Computed values

Formula	Symmetry	Case	Theory	Result
hcp Zr	-	-	vdW-DF-C09	mean density of states in a window of roughly ±0.4 eV centred on E_F 1.179 states/eV per atom
Cd1 La3 Sn2 Zn1	Imm2	-	AM05	mean density of states in a window of roughly ±0.4 eV centred on E_F 0.903 states/eV per atom
Ag3 Ba1 Ga1	I4mm	-	AM05	mean density of states in a window of roughly ±0.4 eV centred on E_F 0.481 states/eV per atom
Co1 Ta5	P2/m	-	r²SCAN	mean density of states in a window of roughly ±0.4 eV centred on E_F 0.729 states/eV per atom; spin polarization near E_F -2.03 %; highest zone-center phonon frequency of the computed cell 203.2 cm⁻¹; largest atomic spin magnetic moment 1.432 μB
HfZrCrN3	C2	-	PBEsol	mean density of states in a window of roughly ±0.4 eV centred on E_F 0.335 states/eV per atom; spin polarization near E_F -11.91 %; highest zone-center phonon frequency of the computed cell 635.7 cm⁻¹; largest atomic spin magnetic moment 2.212 μB
Al4 Fe4 Ga1 Zn3	Imm2	-	LDA	mean density of states in a window of roughly ±0.4 eV centred on E_F 0.793 states/eV per atom
Au1 Nb6 Pt1	Pm-3	-	PBEsol	mean density of states in a window of roughly ±0.4 eV centred on E_F 1.081 states/eV per atom; shear modulus (VRH average) 83.17 GPa; Young's modulus (Voigt–Reuss–Hill average) 220.9 GPa; highest zone-center phonon frequency of the computed cell 261.2 cm⁻¹; formation energy referenced to the Pm-3n phases of Nb3Pt and Nb3Au -3.423 meV per atom; Poisson's ratio (Voigt–Reuss–Hill average) 0.328
9R-BaRuO3	R-3m	+0.8% uniaxial strain along [0001]	WC	mean density of states in a window of roughly ±0.4 eV centred on E_F 0.596 states/eV per atom
Cu8 Ge1	I4/mmm	-	r2SCAN+D3(BJ)	mean density of states in a window of roughly ±0.4 eV centred on E_F 0.280 states/eV per atom
Co1 Cu1 Ni1 Sn1	Pmmm	-	HSE06	mean density of states in a window of roughly ±0.4 eV centred on E_F 0.376 states/eV per atom; highest zone-center phonon frequency of the computed cell 265.9 cm⁻¹
Hf1 S1 Te7 Zr3	P3m1	-	rev-vdW-DF2	mean density of states in a window of roughly ±0.4 eV centred on E_F 0.328 states/eV per atom
Nb4S5Se3	P3m1	-	rVV10	mean density of states in a window of roughly ±0.4 eV centred on E_F 0.743 states/eV per atom; shear modulus (VRH average) 18.32 GPa; Young's modulus (Voigt–Reuss–Hill average) 48.84 GPa; single-crystal elastic constant C11 150.3 GPa; single-crystal elastic constant C12 55.90 GPa; single-crystal elastic constant C13 14.69 GPa
Al3 Ca3 Co1 Cu2 Sr3	Cm	-	WC	mean density of states in a window of roughly ±0.4 eV centred on E_F 0.861 states/eV per atom
Lu6TeS12	R-3	-	PBEsol	mean density of states in a window of roughly ±0.4 eV centred on E_F 0.275 states/eV per atom
Co1 Ir8 Ru1	P4/m	-	PBEsol	mean density of states in a window of roughly ±0.4 eV centred on E_F 1.026 states/eV per atom; shear modulus (VRH average) 232.7 GPa; Young's modulus (Voigt–Reuss–Hill average) 577.9 GPa; highest zone-center phonon frequency of the computed cell 222.9 cm⁻¹; formation energy referenced to the I4/m phases of Ir4Co and Ir4Ru 5.618 meV per atom; Poisson's ratio (Voigt–Reuss–Hill average) 0.242
Ag1 Fe4 Pd6 Zn1	I4/mmm	-	v2-sregTM	mean density of states in a window of roughly ±0.4 eV centred on E_F 0.668 states/eV per atom; spin polarization near E_F -56.80 %; largest atomic spin magnetic moment 3.092 μB